Calculated properties

* tungstenite (tungsten(IV) sulfide) (P6_3/mmc, hexagonal), H interstitial (H_i), 2H, expt. lattice, -1 charge state: r²SCAN (remark: such values missed their lab check, which had only other elements) initial-state chemical shift of the S 2p binding energy with respect to the defect-free host, averaged over 2 atoms located 3.6 Å from the center of the defect -0.39 eV, S 2p XPS binding energy shift from the pristine host (initial-state approximation, one atom 3.7 Å away from the defect center) -0.19 eV, W 4f XPS binding energy shift from the pristine host (initial-state approximation, one atom 3.8 Å away from the defect center) -0.18 eV, initial-state chemical shift of the W 4f binding energy with respect to the defect-free host, averaged over 2 atoms located 4.1 Å from the center of the defect -0.18 eV, W 4f XPS binding energy shift from the pristine host (initial-state approximation, one atom 4.2 Å away from the defect center) -0.90 eV, S 2p XPS binding energy shift from the pristine host (initial-state approximation, one atom 4.4 Å away from the defect center) -0.45 eV
* 2H-molybdenum(IV) sulfide (P6_3/mmc, hexagonal), S vacancy (VS), 2H, expt. lattice, 0 charge state: r²SCAN (remark: such values missed their lab check, which had only other elements) initial-state chemical shift of the S 2p binding energy with respect to the defect-free host, averaged over 6 atoms located 4.4 Å from the center of the defect 0.08 eV